Formula; Space group; System; Functional; Remark; Result
amorphous Si3N4 with 4.3 NH2 and 4.3 NH per nm²; -; "reaction [C2H3O2]* + Hf(NEtMe)4 → NEtMe* + [C2H3O2]Hf(NEtMe)3 (Hf(NEtMe)4 = tetrakis(ethylmethylamido)hafnium) at a full inhibitor layer of acetic acid (bound by AcOH + NH2* → C2H3O2* + NH3; 4.3 per nm²), less one molecule per cell,, 1.16 nm² cell"; HSE06-D3(BJ)//r2SCAN+rVV10; "not checked against measurements; from a constrained structure, not a true saddle; its edge-sharing tetrahedra may be unusually reactive; one patch of a glass that a learned potential made; the slab has a lower form"; energy of the transition state with respect to the separated reactants 1.10 eV
otherwise hydrogen-covered 4H-SiC(000-1); -; reaction SiH2Cl2(g) → SiH2Cl* + Cl* (dissociative adsorption) at two neighbouring top atoms (bare C and bare C), 0.98 nm² cell; r2SCAN+rVV10; -; "ΔZPE_ads before reaction 0.01 eV; zero-point correction to ΔE_rxn, from the separated reactants to the product 0.06 eV"
the aqueous equilibrium [Hg(H2O)6]²⁺ + C2H7NO ⇌ [Hg(C2H7NO)(H2O)3]²⁺ + 3 H2O; -; ligand, in any protonation state: ethanolamine; DLPNO-CCSD(T)/CBS//B3LYP-D4 plus ωB97M-V/SMD solvation with no outer waters; "the same calculation in ωB97M-V/SMD missed its lab check; the method's mean absolute error on like measurements is 9.5 log units"; log10 of the association constant at 25 °C 13.5
cleavage of chlorine from surface-bound SiH2Cl, with SiH2 and Cl both staying adsorbed, on Mo5Si3(110) terminated by silicon; -; -; harmonic transition-state theory on optB88-vdW//rev-vdW-DF2; the same calculation in rev-vdW-DF2 missed its lab check on barriers; "log10 k_f(200 °C) in s⁻¹ 3.5; log10 k_f(300 °C) in s⁻¹ 5.2; log10 k_f(400 °C) in s⁻¹ 6.4; log10 of the reverse rate coefficient in s⁻¹ per surface site at 300 °C, for unit coverages of the reacting species 3.6"
diamond-cubic Ge; Fd-3m, cubic; O interstitial (O_{i}), at the measured lattice, charge 0, C1 but nearly C2 symmetry; GGA-PBEsol; -; ⟨d(O–Ge)⟩ (defect O, 2 neighbors, 64-site cell, 1 k-point) 1.786 angstrom
lanthanum and phosphorus co-doped tetragonal-phase Hf0.5Zr0.5O2 (P42/nmc), at 6.25% and 6.25% of cation sites, respectively; -; stress-free, one quasi-random Hf14Zr14La2P2O64 cell; GGA-PBEsol; "the same calculation in r2SCAN+rVV10 missed its lab check; the tetragonal cell is distorted, and is tetragonal only on average; the cell is held, and may deform if free"; "mean static dielectric constant at fixed strain 47.9; lowest principal static κ at fixed strain 27.0; middle eigenvalue of the static dielectric tensor at fixed strain 49.8; highest principal static k value at fixed strain 67.0"
Al-terminated θ-CuAl2(110) under a thin melt-quenched TaN layer; -; layer of 44 atoms per nm², mean of 2 samples, cut with its top layer 1.35 Å above the next (Al) layer, termination variant 1, 163 Å² surface cell; r²SCAN; a learned potential made the layer; "mean Al-N bond length between added atoms and substrate 1.96 angstrom; mean Al-Ta bond length between added atoms and substrate 2.92 angstrom"
gaseous bis(N,N'-diisopropylacetamidinato)magnesium (Mg(iPr-amd)2); -; Mg atom (bonded to 4 N), isolated molecule; PBEsol ΔSCF on r2SCAN+rVV10 geometries; "its lab check passed, but lacked some of these elements; its calibration, in a metal, may not carry over"; Mg 2p3/2 CEBE (vs. vacuum, calibrated to one measured line) 54.70 eV
amorphous Hf0.5Zr0.5O2 on amorphous SiO2; -; "Zr atom (bonded to 7 O at 2.04 to 2.36 Å; 0.3 Å into the amorphous Hf0.5Zr0.5O2 from the interface) in a stack"; r2SCAN ΔSCF on HSE06 geometries; "atoms' shifts narrowly missed their lab check; one small model of the interface"; Zr 3d XPS peak shift towards higher binding energy from the average position inside the amorphous Hf0.5Zr0.5O2 0.82 eV
amorphous In-Ga-Zn oxide (In:Ga:Zn = 3:1:2); -; "Zn atom (neighbours O at 1.89, 2.03 and 2.08 Å; H at 1.63 Å; nearest metal Ga at 2.99 Å; 1.63 Å from the defect) at an O vacancy holding two H (charge 0; as two H on metals; the missing O was bonded to 1 In, 1 Ga and 2 Zn; nearest metals Zn at 1.9 Å, Ga at 1.9 Å, Zn at 2.2 Å, In at 2.8 Å and Ga at 3.4 Å)"; r²SCAN; "such values missed their lab check; a learned potential made the glass"; "⁶⁷Zn NMR quadrupolar coupling parameter C_Q 26.2 MHz; EFG tensor asymmetry 0.51"
elementary step Ti(NH3)I* → TiI* + NH3* on TiN(100) with mixed N/Ti termination; -; -; harmonic transition-state theory on rev-vdW-DF2; this method missed its lab check on barriers; "log10 k_f(200 °C) in s⁻¹ 6.8; log10 k_f(300 °C) in s⁻¹ 7.8; log10 k_f(400 °C) in s⁻¹ 8.5; log10 of the reverse rate coefficient in s⁻¹ per surface site at 300 °C, for unit coverages of the reacting species 10.9"
monoclinic HfO2; -; Ti substitutional on Hf (Ti_{Hf}), in its lowest form at each charge; DD-r2SCAN; not checked against measurements; "donor level (0/+) above E_v 0.81 eV; pressure coefficient of ε(+1/0) − E_V 4 meV/GPa; pressure derivative of the (+1/0) level depth below the conduction-band minimum 4 meV/GPa"